Simulation summary

Formula, Case, Functional, Remark, Result
"methyl-terminated amorphous SiO2 with residual OH (2.8 Si-CH3 and 1.4 OH per nm²), a model of SiOCH", "reaction PH3 → PH2* + H* (with the H going to the surface's O, opening one of the surface's Si-O bonds), simulation cell cross-section 1.45 nm²", r2SCAN+rVV10, one patch of a glass that a learned potential made; the slab may have a lower form, d(H–O) of the new bond in the product 0.96 Å; d(P–Si) of the new bond in the product 2.23 Å
"amorphous Al2O3 with 7.2 OH per nm², carrying the product of MoF6 → MoF5* + F* (with one of the surface's O pulled off it and onto the Mo in the product's settled form, so that the unit has no bond to the surface)", "reaction MoOF5* + H2 → MoHF5(OH)*, simulation cell cross-section 1.11 nm²", r2SCAN+rVV10, one patch of a glass that a learned potential made; the precursor's own reaction is doubtful; the slab has a lower form, d(H–O) of the new bond in the product 0.96 Å; d(Mo–H) of the new bond in the product 1.65 Å